Calculated properties

sodium platinum rhodium selenide Na$_{2}$PtRh$_{2}$Se$_{6}$ (space group C2/m)
functional: r2SCAN
computed band gap: 0.97 eV

intermetallic Hf$_{3}$Rh$_{5}$ (space group Pbam)
functional: r2SCAN
computed band gap: 0.00 eV

actinium uranium sulfide Ac$_{5}$U$_{2}$S$_{12}$ (space group C2/m)
functional: HSE06
computed band gap: 0.33 eV

strontium iron gold phosphide SrFeAuP (space group P4/nmm)
functional: HSE06
computed band gap: 0.00 eV